DFT results

Compound & Case & Functional & Electron affinity [eV] \\
\hline
InS & nanosheet & PBEsol & 4.78 \\